Crystal & Space group & Case & Functional & Result \\
\hline
orthorhombic Ba$_{2}$P & Cmce & point defect Sr$_\text{Ba}$, 1 in 16 & SOGGA & average DOS within approximately ±0.4 eV of the Fermi level 0.686 states/eV per atom \\
monoclinic GaIn$_{3}$S$_{4}$Te$_{2}$ & Cm & point defect As$_\text{S}$ (site 4 of 4), 1 in 12 & optB88-vdW & average DOS within approximately ±0.4 eV of the Fermi level 0.156 states/eV per atom \\
hexagonal CoGeHf & P-62m & - & GGA-PBEsol & average DOS within approximately ±0.4 eV of the Fermi level 0.642 states/eV per atom; spin polarization P close to the Fermi level 2.71 %; highest spin magnetic moment among all atomic sites 0.227 μB \\
rhombohedral CHf$_{3}$N$_{4}$Zr$_{2}$ & R3m & - & optB88-vdW & average DOS within approximately ±0.4 eV of the Fermi level 0.286 states/eV per atom \\
hexagonal FeIn$_{2}$Y$_{6}$ & P-62m & - & GGA-PBEsol & average DOS within approximately ±0.4 eV of the Fermi level 1.260 states/eV per atom; highest spin magnetic moment among all atomic sites 0.246 μB; spin polarization P close to the Fermi level -2.60 % \\
hexagonal Ag$_{3}$LaZn$_{2}$ & P6/mmm & neutral point defect La$_\text{Ag}$, 36-atom cell & r²SCAN+SOC & average DOS within approximately ±0.4 eV of the Fermi level 0.504 states/eV per atom \\
tetragonal CaCrMnP$_{2}$ & I-4m2 & point defect Na$_\text{Ca}$, 1 in 5 & AM05 & average DOS within approximately ±0.4 eV of the Fermi level 0.719 states/eV per atom; spin polarization P close to the Fermi level -0.84 %; total magnetization of the cell 14.24 μB; highest spin magnetic moment among all atomic sites 1.582 μB \\
trigonal Ba$_{3}$Hf$_{2}$O$_{9}$Sc & P-3m1 & neutral point defect Va$_\text{Ba}$ (site 1 of 2), 30-atom cell & GGA-PBEsol & average DOS within approximately ±0.4 eV of the Fermi level 0.810 states/eV per atom \\
tetragonal CaPtRuSi$_{2}$ & I-4m2 & neutral point defect Ca$_\text{i}$, 25-atom cell & optB88-vdW & average DOS within approximately ±0.4 eV of the Fermi level 0.346 states/eV per atom \\
Sc3InBi2O4 & Amm2 & - & r²SCAN & average DOS within approximately ±0.4 eV of the Fermi level 0.135 states/eV per atom \\
orthorhombic HfN$_{7}$NbTi$_{5}$ & Imm2 & - & r²SCAN & average DOS within approximately ±0.4 eV of the Fermi level 0.413 states/eV per atom \\
tetragonal CN$_{2}$Ti$_{2}$V & I4/mmm & point defect Ni$_\text{V}$, 1 in 5 & HLE17 & average DOS within approximately ±0.4 eV of the Fermi level 0.461 states/eV per atom \\
cubic EuPtSi & P2$_{1}$3 & neutral point defect Va$_\text{Pt}$, 24-atom cell & GGA-PBEsol & average DOS within approximately ±0.4 eV of the Fermi level 2.564 states/eV per atom; spin polarization P close to the Fermi level 87.30 %; total magnetization of the cell 55.38 μB; highest spin magnetic moment among all atomic sites 6.781 μB \\
tetragonal AsRh$_{5}$Ti & P4/mmm & point defect Ir$_\text{Rh}$ (11-fold site), 1 in 20 & r²SCAN & average DOS within approximately ±0.4 eV of the Fermi level 0.735 states/eV per atom \\
Ta5As2P3 & P-6m2 & B substituting for P (site 2 of 2), 1 in 9 & HSE12s & average DOS within approximately ±0.4 eV of the Fermi level 0.277 states/eV per atom \\
YAg5 & F-43m & Pt substituting for Ag (6-fold site), 1 in 20 & GGA-PBEsol & average DOS within approximately ±0.4 eV of the Fermi level 0.467 states/eV per atom \\
tetragonal Au$_{2}$Nb$_{3}$ & I4/mmm & point defect Pt$_\text{Nb}$ (next to 2 Au and 12 Nb), 1 in 15 & DFT-LDA & average DOS within approximately ±0.4 eV of the Fermi level 0.733 states/eV per atom \\
orthorhombic AgAu$_{3}$Cu$_{2}$Ga$_{4}$ & Amm2 & - & HSE & average DOS within approximately ±0.4 eV of the Fermi level 0.255 states/eV per atom \\
orthorhombic Ir$_{2}$PdY$_{3}$ & Cmmm & - & GGA-PBEsol & average DOS within approximately ±0.4 eV of the Fermi level 0.439 states/eV per atom \\
L12 Ni3Ge & Pm-3m & Sb substituting for Ni, 4.17% Sb & GGA-PBEsol & average DOS within approximately ±0.4 eV of the Fermi level 0.629 states/eV per atom \\
tetragonal Co$_{3}$FePt$_{4}$ & I4/mmm & point defect Ir$_\text{Co}$ (next to 4 Co and 8 Pt), 1 in 12 & TM & average DOS within approximately ±0.4 eV of the Fermi level 0.846 states/eV per atom; spin polarization P close to the Fermi level -44.22 %; highest spin magnetic moment among all atomic sites 3.121 μB \\
cubic BaInPt$_{4}$ & F-43m & neutral point defect In$_\text{Pt}$, 24-atom cell & GGA-PBEsol & average DOS within approximately ±0.4 eV of the Fermi level 0.354 states/eV per atom \\
inverse perovskite InNSc$_{3}$ & - & point defect Pd$_\text{In}$, 14.3% Pd & r²SCAN-L & average DOS within approximately ±0.4 eV of the Fermi level 0.462 states/eV per atom \\
orthorhombic Ag$_{3}$La$_{4}$Pd & Pmm2 & neutral point defect Ag$_\text{La}$ (next to 3 Ag and 4 Pd), 32-atom cell & r²SCAN & average DOS within approximately ±0.4 eV of the Fermi level 0.902 states/eV per atom \\
monoclinic AgCaLaPd & Pm & - & AM05 & average DOS within approximately ±0.4 eV of the Fermi level 0.702 states/eV per atom \\
rhombohedral BiLaTeY & R3m & point defect Se$_\text{Te}$, 1 in 7 & optB88-vdW & average DOS within approximately ±0.4 eV of the Fermi level 0.510 states/eV per atom \\
W3Mo3Al2 & R32 & Ga substituting for Al, 1 in 8 & HSE & average DOS within approximately ±0.4 eV of the Fermi level 0.326 states/eV per atom \\
Ir3RhAl12 & Imm2 & - & DFT-LDA & average DOS within approximately ±0.4 eV of the Fermi level 0.227 states/eV per atom \\
orthorhombic FeSn$_{2}$ & Fmmm & point defect Pb$_\text{Fe}$, 1 in 12 & HSEsol & average DOS within approximately ±0.4 eV of the Fermi level 0.368 states/eV per atom; spin polarization P close to the Fermi level 0.76 %; total magnetization of the cell 2.381 μB; highest spin magnetic moment among all atomic sites 3.062 μB \\
TiMo5IrAg & Pmm2 & neutral Mo vacancy (site 1 of 3), 32-atom cell & r²SCAN & average DOS within approximately ±0.4 eV of the Fermi level 0.938 states/eV per atom \\
Nb6C3N & R3 & - & HSE & average DOS within approximately ±0.4 eV of the Fermi level 0.370 states/eV per atom \\
TiTe2 & P63mc & neutral Te vacancy (site 2 of 2), 24-atom cell & r²SCAN+D3(BJ) & average DOS within approximately ±0.4 eV of the Fermi level 0.603 states/eV per atom \\